Computed values

Q: What does HSE06 + SOC give for electrons in full-Heusler Fe2NbAl [Fm-3m]?
A: The thermopower S with 1e+18 carriers/cm³ at 300 K is -404 μV K⁻¹, the thermopower S with 1e+19 carriers/cm³ at 300 K is -214 μV K⁻¹, the thermopower S with 1e+20 carriers/cm³ at 300 K is -71 μV K⁻¹ and the thermopower S with 1e+21 carriers/cm³ at 300 K is -21 μV K⁻¹.

Task: estimate the r2SCAN + SOC result for hole transport in YAsTe [Pnma, No. 62] (remark: The undoped crystal's own electrons and holes change the coefficient by 10 μV/K or more up to 10²¹ per cm³ at 300 K, up to 10²¹ at 600 K and up to 10²¹ at 900 K, and the second set's often at heavier doping and lower temperature too. Those values, of which some even have their sign reversed, hang on the overlap, and on giving electrons and holes the same relaxation time. r2SCAN can close a real gap. HSE06 gives these bands no gap).
Answer: thermopower S with 1e+19 carriers/cm³ at 300 K -5 μV K⁻¹, thermopower S with 1e+20 carriers/cm³ at 300 K -3 μV K⁻¹ and thermopower S with 1e+21 carriers/cm³ at 300 K 3 μV K⁻¹

Task: estimate the HSE06 + SOC result for hole transport in TlH₅P₂O₈ [C2/c, No. 15].
Answer: thermopower S with 1e+18 carriers/cm³ at 300 K 628 μV K⁻¹, thermopower S with 1e+19 carriers/cm³ at 300 K 431 μV K⁻¹, thermopower S with 1e+20 carriers/cm³ at 300 K 241 μV K⁻¹ and thermopower S with 1e+21 carriers/cm³ at 300 K 97 μV K⁻¹

Task: estimate the r2SCAN + SOC result for conduction electrons in Na₆Ge₂S₇ [C2/c, No. 15].
Answer: thermopower S with 1e+21 carriers/cm³ at 300 K 8 μV K⁻¹

Q: What does HSE06 + SOC give for holes in SrNiF6 [R-3m]?
A: The thermopower S with 1e+18 carriers/cm³ at 300 K is 657 μV K⁻¹, the thermopower S with 1e+19 carriers/cm³ at 300 K is 459 μV K⁻¹, the thermopower S with 1e+20 carriers/cm³ at 300 K is 266 μV K⁻¹ and the thermopower S with 1e+21 carriers/cm³ at 300 K is 104 μV K⁻¹.

Q: What does HSE06 + SOC give for hole transport in La₂ScInO₆ [P2₁/c, No. 14]?
A: The thermopower S with 1e+21 carriers/cm³ at 300 K is 95 μV K⁻¹.

Q: What does HSE06 + SOC give for electrons in La(H2PO2)3 [P-1]?
A: The thermopower S with 1e+18 carriers/cm³ at 300 K is -685 μV K⁻¹, the thermopower S with 1e+19 carriers/cm³ at 300 K is -487 μV K⁻¹, the thermopower S with 1e+20 carriers/cm³ at 300 K is -294 μV K⁻¹ and the thermopower S with 1e+21 carriers/cm³ at 300 K is -111 μV K⁻¹.

Task: estimate the HSE06 + SOC result for hole transport in zinc(II) sulfide [P6₃mc, No. 186].
Answer: thermopower S with 1e+18 carriers/cm³ at 300 K 543 μV K⁻¹, thermopower S with 1e+19 carriers/cm³ at 300 K 348 μV K⁻¹, thermopower S with 1e+20 carriers/cm³ at 300 K 178 μV K⁻¹ and thermopower S with 1e+21 carriers/cm³ at 300 K 63 μV K⁻¹

Task: estimate the r2SCAN + SOC result for holes in Sr2AlSiP [P21/m] (remark: The undoped crystal's own electrons and holes change the coefficient by 10 μV/K or more up to 10¹⁸ per cm³ at 600 K and up to 10¹⁹ at 900 K, and the second set's often at heavier doping and lower temperature too. Those values hang on the gap, and on giving electrons and holes the same relaxation time. r2SCAN usually makes a gap too narrow. HSE06 gives these bands a gap of 0.73 eV).
Answer: thermopower S with 1e+21 carriers/cm³ at 300 K 8 μV K⁻¹

Task: estimate the HSE06 + SOC result for conduction electrons in magnesium ultraphosphate [P2₁/c, No. 14].
Answer: thermopower S with 1e+18 carriers/cm³ at 300 K -418 μV K⁻¹, thermopower S with 1e+19 carriers/cm³ at 300 K -226 μV K⁻¹ and thermopower S with 1e+20 carriers/cm³ at 300 K -75 μV K⁻¹

Task: estimate the r2SCAN + SOC result for hole transport in La₂CuS₄ [P2₁/c, No. 14].
Answer: thermopower S with 1e+21 carriers/cm³ at 300 K 40 μV K⁻¹

Task: estimate the HSE06 + SOC result for holes in Sr3Lu2O6 [I4/mmm].
Answer: thermopower S with 1e+19 carriers/cm³ at 300 K 450 μV K⁻¹, thermopower S with 1e+20 carriers/cm³ at 300 K 256 μV K⁻¹ and thermopower S with 1e+21 carriers/cm³ at 300 K 109 μV K⁻¹

Task: estimate the r2SCAN + SOC result for conduction electrons in Sr₆Bi₂O₁₁ [P1, No. 1].
Answer: thermopower S with 1e+18 carriers/cm³ at 300 K -426 μV K⁻¹, thermopower S with 1e+19 carriers/cm³ at 300 K -234 μV K⁻¹, thermopower S with 1e+20 carriers/cm³ at 300 K -77 μV K⁻¹ and thermopower S with 1e+21 carriers/cm³ at 300 K -14 μV K⁻¹

Q: What does HSE06 + SOC give for holes in LaYCu2O4 [P-3m1]?
A: The thermopower S with 1e+18 carriers/cm³ at 300 K is 763 μV K⁻¹, the thermopower S with 1e+19 carriers/cm³ at 300 K is 565 μV K⁻¹, the thermopower S with 1e+20 carriers/cm³ at 300 K is 366 μV K⁻¹ and the thermopower S with 1e+21 carriers/cm³ at 300 K is 172 μV K⁻¹.

Task: estimate the HSE06 + SOC result for conduction electrons in lithium lanthanum polyphosphate [C2/c, No. 15].
Answer: thermopower S with 1e+18 carriers/cm³ at 300 K -415 μV K⁻¹, thermopower S with 1e+19 carriers/cm³ at 300 K -223 μV K⁻¹, thermopower S with 1e+20 carriers/cm³ at 300 K -74 μV K⁻¹ and thermopower S with 1e+21 carriers/cm³ at 300 K -2 μV K⁻¹

Q: What does r2SCAN + SOC give for electrons in Ca4Ti3O10 [Pbca]?
A: The thermopower S with 1e+18 carriers/cm³ at 300 K is -561 μV K⁻¹, the thermopower S with 1e+19 carriers/cm³ at 300 K is -365 μV K⁻¹, the thermopower S with 1e+20 carriers/cm³ at 300 K is -179 μV K⁻¹ and the thermopower S with 1e+21 carriers/cm³ at 300 K is -39 μV K⁻¹.

Task: estimate the HSE06 + SOC result for hole transport in Cu₂ZnSiSe₂S₂ [Fmm2, No. 42].
Answer: thermopower S with 1e+18 carriers/cm³ at 300 K 497 μV K⁻¹, thermopower S with 1e+19 carriers/cm³ at 300 K 304 μV K⁻¹, thermopower S with 1e+20 carriers/cm³ at 300 K 149 μV K⁻¹ and thermopower S with 1e+21 carriers/cm³ at 300 K 80 μV K⁻¹

Q: What does HSE06 + SOC give for conduction electrons in Sr₂Mg₂P₃ [C2/m, No. 12]?
A: The thermopower S with 1e+21 carriers/cm³ at 300 K is -10 μV K⁻¹.

Q: What does r2SCAN + SOC give for conduction electrons in Ba₃SbBO₃ [P6₃/mmc, No. 194]?
A: The thermopower S with 1e+21 carriers/cm³ at 300 K is -99 μV K⁻¹.

Q: What does r2SCAN + SOC give for conduction electrons in ordered ZnSe₀.₂S₀.₈ [P3m1, No. 156]?
A: The thermopower S with 1e+18 carriers/cm³ at 300 K is -280 μV K⁻¹, the thermopower S with 1e+19 carriers/cm³ at 300 K is -110 μV K⁻¹ and the thermopower S with 1e+20 carriers/cm³ at 300 K is -31 μV K⁻¹.

Task: estimate the r2SCAN + SOC result for hole transport in Zr₂CuGe₄ [Cmcm, No. 63] (remark: The undoped crystal's own electrons and holes change the coefficient by 10 μV/K or more up to 10²¹ per cm³ at 300 K, up to 10²¹ at 600 K and up to 10²¹ at 900 K, and the second set's often at heavier doping and lower temperature too. Those values hang on the overlap, and on giving electrons and holes the same relaxation time).
Answer: thermopower S with 1e+20 carriers/cm³ at 300 K 6 μV K⁻¹

Q: What does HSE06 + SOC give for hole transport in Ni₂Sc₂O₇ [Fd3̄m, No. 227]?
A: The thermopower S with 1e+18 carriers/cm³ at 300 K is 690 μV K⁻¹, the thermopower S with 1e+19 carriers/cm³ at 300 K is 493 μV K⁻¹, the thermopower S with 1e+20 carriers/cm³ at 300 K is 302 μV K⁻¹ and the thermopower S with 1e+21 carriers/cm³ at 300 K is 135 μV K⁻¹.

Q: What does r2SCAN + SOC give for conduction electrons in Na₃InCl₆ [P3̄1c, No. 163]?
A: The thermopower S with 1e+21 carriers/cm³ at 300 K is -16 μV K⁻¹.

Q: What does r2SCAN + SOC give for conduction electrons in Ca₂Si₅N₈ [Cc, No. 9]?
A: The thermopower S with 1e+21 carriers/cm³ at 300 K is -17 μV K⁻¹.

Q: What does r2SCAN + SOC give for conduction electrons in Re₂SbO₆ [C2/c, No. 15] (remark: The undoped crystal's own electrons and holes change the coefficient by 10 μV/K or more up to 10²¹ per cm³ at 300 K, up to 10²¹ at 600 K and up to 10²¹ at 900 K, and the second set's often at heavier doping and lower temperature too. Those values hang on the overlap, and on giving electrons and holes the same relaxation time. r2SCAN can close a real gap. HSE06 gives these bands no gap)?
A: The thermopower S with 1e+20 carriers/cm³ at 300 K is -8 μV K⁻¹.

Q: What does r2SCAN + SOC give for holes in C4H12CaO10 [P-1] (remark: The holes are so heavy that they may hop rather than move in bands, which the calculation assumes)?
A: The thermopower S with 1e+21 carriers/cm³ at 300 K is 110 μV K⁻¹.

Q: What does r2SCAN + SOC give for conduction electrons in Ba₂MgUO₆ [Fm3̄m, No. 225] (remark: The undoped crystal's own electrons and holes change the coefficient by 10 μV/K or more up to 10¹⁸ per cm³ at 900 K, and the second set's often at heavier doping and lower temperature too. Those values hang on the gap, and on giving electrons and holes the same relaxation time. r2SCAN usually makes a gap too narrow. HSE06 gives these bands a gap of 3.63 eV; The electrons are so heavy that they may hop rather than move in bands, which the calculation assumes)?
A: The thermopower S with 1e+21 carriers/cm³ at 300 K is -217 μV K⁻¹.

Task: estimate the r2SCAN + SOC result for hole transport in IrP₃O₉ [P1̄, No. 2] (remark: The holes are so heavy that they may hop rather than move in bands, which the calculation assumes).
Answer: thermopower S with 1e+21 carriers/cm³ at 300 K 147 μV K⁻¹

Q: What does r2SCAN + SOC give for hole transport in lutetium tritelluride [Cmcm, No. 63] (remark: The undoped crystal's own electrons and holes change the coefficient by 10 μV/K or more up to 10²⁰ per cm³ at 300 K, up to 10²¹ at 600 K and up to 10²¹ at 900 K, and the second set's often at heavier doping and lower temperature too. Those values, of which some even have their sign reversed, hang on the overlap, and on giving electrons and holes the same relaxation time. r2SCAN can close a real gap)?
A: The thermopower S with 1e+20 carriers/cm³ at 300 K is -4 μV K⁻¹ and the thermopower S with 1e+21 carriers/cm³ at 300 K is -4 μV K⁻¹.

Task: estimate the HSE06 + SOC result for hole transport in Li₂SnS₃ [C2/c, No. 15].
Answer: thermopower S with 1e+21 carriers/cm³ at 300 K 114 μV K⁻¹

Q: What does r2SCAN + SOC give for hole transport in SrY₂S₄ [Cmcm, No. 63]?
A: The thermopower S with 1e+21 carriers/cm³ at 300 K is 56 μV K⁻¹.

Task: estimate the r2SCAN + SOC result for electrons in La2Ti4O11 [C2/c] (remark: The electrons are so heavy that they may hop rather than move in bands, which the calculation assumes).
Answer: thermopower S with 1e+21 carriers/cm³ at 300 K -166 μV K⁻¹